Simulation summary

1. Ag4Zn2Al intermetallic (space group Cmmm), neutral Zn vacancy defect, 28-atom cell, from the pure elements: r²SCAN defect formation energy 0.72 eV
2. Ba3Mg4Zn4 intermetallic (space group I-42m), neutral Mg antisite on the Zn site, 33-atom cell, from the pure elements: HSE06 (remark: doubtful: it includes the strain energy of another functional's geometry) defect formation energy 0.31 eV
3. cesium ruthenium arsenide (CsRu2As2) (space group I4/mmm), neutral Ru antisite on the As site, 25-atom cell, from the pure elements: r²SCAN defect formation energy 4.29 eV
4. Ag9In2Bi intermetallic (space group P4/mmm), neutral In self-interstitial, 24-atom cell, from the pure elements: PET-OMat-S (machine-learned potential) (remark: doubtful: the cell, or its vacuum, may be too small for this result) defect formation energy 1.50 eV
5. Y5ScAl4 (space group P4/mmm), neutral Y-on-Al antisite (site 2 of 2), 40-atom cell, from the pure elements: r²SCAN defect formation energy 1.38 eV
6. Ti2Rh9Cu (space group P4/mmm), neutral Rh vacancy (site 4 of 4), 48-atom cell, from the pure elements: PET-MAD-S 1.6 (machine-learned potential) defect formation energy 1.95 eV
7. MgScIr4Ga2 intermetallic (space group P4/mmm), neutral Mg vacancy defect, 32-atom cell, from the pure elements: r²SCAN defect formation energy 2.90 eV
8. Ba3AuGa intermetallic (space group Fmmm), neutral Ga vacancy defect, 30-atom cell, from the pure elements: r2SCAN+SOC defect formation energy 1.82 eV
9. LiH2SeI (space group Pmma), neutral I vacancy defect, 40-atom cell, from the pure elements: HSE06 defect formation energy 2.76 eV
10. silicon(IV) oxide (space group P1), neutral O vacancy defect (site 2 of 8), 24-atom cell, O-rich: r²SCAN defect formation energy 6.00 eV
11. ordered Hg0.375Zn0.625S0.5Se0.5 (space group Pm), neutral Hg antisite on the Zn site (site 4 of 5), 32-atom cell, from the pure elements: r²SCAN defect formation energy 1.42 eV
12. CdZn2SSe2 (space group I-4m2), neutral Se vacancy defect, 30-atom cell, from the pure elements: PBEsol+D3 (remark: doubtful: it includes the strain energy of another functional's geometry) defect formation energy 2.99 eV
13. Mg2Pb2Se3Te (space group P1), neutral Pb vacancy (next to 4 Se and 2 Te), 32-atom cell, from the pure elements: r2SCAN+rVV10+SOC (remark: doubtful: it includes the strain energy of another functional's geometry) defect formation energy 2.00 eV
14. cesium potassium rhodium fluoride (Cs2KRhF6) (space group Fm-3m), neutral Cs antisite on the K site, 40-atom cell, from the pure elements: MACE-MPA-0 (machine-learned potential) defect formation energy 0.91 eV
15. LaZnAsN (space group P63mc), neutral N vacancy, 32-atom cell, from the pure elements: PET-MAD-S 1.6 (machine-learned potential) defect formation energy -0.31 eV
16. Y2ZrZn3 intermetallic (space group P-3m1), neutral Y vacancy defect, 36-atom cell, from the pure elements: r2SCAN+SOC defect formation energy 2.16 eV
17. Mg2CoH5 (space group P4/nmm), neutral Mg-on-Co antisite, 32-atom cell, from the pure elements: PBEsol defect formation energy 4.11 eV
18. titanium vanadium carbide (Ti5VC3) (space group Cmmm), neutral vanadium vacancy defect, 36-atom cell, from the pure elements: r2SCAN+D3(BJ)-ATM defect formation energy 4.93 eV
19. ordered Ga0.75Al0.25N (space group Fmm2), neutral N vacancy defect (site 1 of 4), 32-atom cell, from the pure elements: LDA (remark: doubtful: it includes the strain energy of another functional's geometry) defect formation energy 4.63 eV
20. indium gallium aluminum phosphide (In3GaAl3P7) (space group Imm2), neutral Li interstitial defect, 28-atom cell, from the pure elements: r2SCAN+D4 (remark: doubtful) defect formation energy 0.53 eV
21. manganese copper selenide (Mn3Cu3Se8) (space group R-3m), neutral Cu vacancy defect (6-fold site), 28-atom cell, from the pure elements: r2SCAN+rVV10 (remark: doubtful: it includes the strain energy of another functional's geometry) defect formation energy 1.40 eV
22. bismuth telluride (Bi10Te3) (space group R-3m), neutral Bi vacancy defect (site 2 of 5), 52-atom cell, Bi-rich: PET-OMat-S (machine-learned potential) (remark: doubtful: it includes the strain energy of another functional's geometry) defect formation energy 1.21 eV
23. tin silicide (SnSi2) (space group Pm), neutral Sn vacancy defect (site 1 of 4), 24-atom cell, Sn-rich: optB86b-vdW (remark: doubtful: it includes the strain energy of another functional's geometry) defect formation energy 1.68 eV
24. Nb12PtSn3 intermetallic (space group Pmmm), neutral Nb vacancy defect (site 5 of 5), 32-atom cell, from the pure elements: r²SCAN defect formation energy 2.25 eV